DFT results

According to DFT-PBE, a 2D sheet of elemental phosphorus (both in-plane lattice constants changed by +1.6%) has a VBM depth below vacuum of 5.08 eV.

At the HSE06@PBE level, a 2D sheet of MoSe6Te2W3 (remark: doubtful) shows a VBM depth below vacuum of 4.91 eV.

At the DFT (LDA) level, a sheet of MoS2 (+2.4% biaxial strain in its plane) shows a VBM depth below vacuum of 5.85 eV.

At the PBE+D3 level, a 2D sheet of Ga2Sb4Se6Te3 (both in-plane lattice constants changed by +2%) (remark: doubtful) shows a VBM depth below vacuum of 4.73 eV.

According to DFT-PBEsol, a 2D sheet of germanium(II) telluride has a VBM depth below vacuum of 4.09 eV.

According to DFT (LDA), a 2D sheet of gallium monosulfide has a VBM depth below vacuum of 5.97 eV.

According to DFT-PBEsol, a 2D sheet of ordered Sb2Se1.5S1.5 (remark: doubtful) has a VBM depth below vacuum of 5.04 eV.

According to DFT-PBEsol, a 2D sheet of chromium germanium tritelluride (both in-plane lattice constants changed by +2.4%) has a VBM depth below vacuum of 5.18 eV.

According to WC, a 2D sheet of ordered GeS0.5Se0.5 (both in-plane lattice constants changed by +2%) has a VBM depth below vacuum of 4.72 eV.

At the DFT-PBEsol level, a 2D sheet of Se2SnZn (remark: doubtful) shows a VBM depth below vacuum of 5.43 eV.

At the LAK level, a 2D sheet of HgPS2Se shows a VBM depth below vacuum of 6.26 eV.

At the DFT (LDA) level, a 2D sheet of indium(II) selenide (both in-plane lattice constants changed by +4.8%) shows a VBM depth below vacuum of 5.98 eV.

At the r2SCAN+D3(BJ)-ATM level, a 2D sheet of MoSTe (remark: doubtful) shows a VBM depth below vacuum of 5.52 eV.

At the HSE06+D3(BJ) level, a 2D sheet of indium triiodide shows a VBM depth below vacuum of 7.13 eV.

According to DFT-PBEsol, a 2D sheet of scandium sesquitelluride has a VBM depth below vacuum of 5.21 eV.

According to DFT-PBE, a sheet of BiAsSe2Te (remark: doubtful) has a VBM depth below vacuum of 5.65 eV.

At the DFT-r2SCAN level, a 2D sheet of ordered Ge0.25Sn0.75O shows a VBM depth below vacuum of 5.74 eV.

At the r2SCAN+D3(BJ) level, a 2D sheet of Ga4S2SeTe (remark: doubtful) shows a VBM depth below vacuum of 5.75 eV.

At the DFT-PBE level, a 2D sheet of germanium(II) selenide (both in-plane lattice constants changed by +3%) shows a VBM depth below vacuum of 5.25 eV.

At the rSCAN level, a 2D sheet of ClPW (both in-plane lattice constants changed by +1%) (remark: doubtful) shows a VBM depth below vacuum of 6.51 eV.

At the DFT-PBE level, a 2D sheet of Sb2SeTe2 (both in-plane lattice constants changed by +1%) (remark: doubtful) shows a VBM depth below vacuum of 5.06 eV.

At the DFT-HSE06 level, a 2D sheet of titanium(IV) selenide (lattice fixed to that of HfSe2) shows a VBM depth below vacuum of 5.85 eV.

According to DFT-PBEsol, a 2D sheet of stannous selenide has a VBM depth below vacuum of 4.19 eV.

At the vdW-DF-cx level, a sheet of PbFI (+1.5% biaxial strain in its plane) shows a VBM depth below vacuum of 6.58 eV.